Formula, Case, Theory, Remark, Result
α-cristobalite SiO2(101) with 4.9 single silanols per nm², "C atom (in C4H10AlO3; bonded to 2 H, C and Al) of the adsorbed product of the step O-AlEt2* + O3 → O-AlEt(OOOEt)* (earlier: AlEt3 monomer binds at O-H and loses Et as C2H6), coverage 0.61 per nm²", PBEsol ΔSCF on r2SCAN+rVV10 geometries, "its lab check passed, but had no case like this; the product may have lower forms", "C 1s core-level binding energy (CLBE, from the surface's pre-adsorption vacuum level, aligned to one measured peak) 289.07 eV"
bare GaAs(110), "C atom (bonded to H and 2 O) of intact adsorbed HCOOH, coverage 0.74 per nm²", HSE06 ΔSCF on r2SCAN+rVV10 geometries, "its lab check passed, but had no case like this; less sure, as electrons probably drifted into a level that the hole pulls down", "C 1s core-level binding energy (CLBE, from the surface's pre-adsorption vacuum level, aligned to one measured peak) 293.91 eV"
bare (010)-oriented β-Ga2O3 surface, "C atom (in C6H16NSi; bonded to H, N and 2 C; C-N 1.51 Å, C-C 1.52 to 1.53 Å) of reacted SiH3(NiPr2) (split into C6H16NSi (on Ga and O) and H (on Ga)), coverage 0.73 per nm²", HSE06 ΔSCF on r2SCAN+rVV10 geometries, "its lab check passed, but had no case like this; the surface is metastable, as it has a lower form; other products may be lower", "C 1s core-level binding energy (CLBE, from the surface's pre-adsorption vacuum level, aligned to one measured peak) 291.41 eV"
"silicon (100) surface (2×1) whose dimers each carry one hydrogen atom and one OH group, with all the groups on the same side of the row", "C atom (in a molecule with no bond to the surface; bonded to H, O and C) of intact adsorbed benzaldehyde, coverage 0.85 per nm²", PBEsol ΔSCF on r2SCAN+rVV10 geometries, "its lab check passed, but had no case like this; the surface is metastable, as it has a lower form; at best metastable, as a reacted form is lower; less sure, as electrons probably drifted into a level that the hole pulls down; a charge-transfer final state, so the main line may lie higher", "C 1s core-level binding energy (CLBE, from the surface's pre-adsorption vacuum level, aligned to one measured peak) 291.14 eV"
bare Cu2O(111), "C atom (in C5H8N2; bonded to H, C and N; one of 2 alike) of reacted 1,3-dimethylimidazol-2-ylidene (turned into C5H8N2O (with O from the slab, with no bond to the surface)), coverage 0.81 per nm²", PBEsol ΔSCF on r2SCAN+rVV10 geometries, "its lab check passed, but had no case like this; another termination may be more stable; the surface is metastable, as it has a lower form; includes a rearrangement of the slab; other products may be lower; less sure, as electrons probably drifted into a level that the hole pulls down", "C 1s core-level binding energy (CLBE, from the surface's pre-adsorption vacuum level, aligned to one measured peak) 291.38 eV"
amorphous Al2O3 with 7.2 OH per nm², "C atom (bonded to 3 H and O; C-O 1.44 Å) of intact adsorbed SiPh(OMe)3, coverage 0.45 per nm²", r2SCAN ΔSCF on r2SCAN+rVV10 geometries, "its lab check passed, but had no case like this; one small patch, and a learned potential made the glass; the surface is metastable, as it has a lower form", "C 1s core-level binding energy (CLBE, from the surface's pre-adsorption vacuum level, aligned to one measured peak) 291.99 eV"
adsorbate-free Cu(111), "C atom (bonded to 3 H and N; one of 3 alike) of intact adsorbed AlH3(NMe3), coverage 1.14 per nm²", PBEsol ΔSCF on r2SCAN+rVV10 geometries, "its lab check passed, but had no case like this; at best metastable, as a reacted form is lower; the hole is probably overscreened in this small cell; a charge-transfer final state, so the main line may lie higher", C 1s core-level binding energy relative to E_F (calibrated against one experimental peak) 287.05 eV
bare Ru(0001), "C atom (in C7H9; bonded to 3 C, and to Ru of the surface) of the adsorbed product of the step Ru(EtCp)2 → Ru(EtCp)* + EtCp*, coverage 0.99 per nm²", PBEsol ΔSCF on r2SCAN+rVV10 geometries, "its lab check passed, but had no case like this; the product may have lower forms", C 1s core-level binding energy relative to E_F (calibrated against one experimental peak) 284.78 eV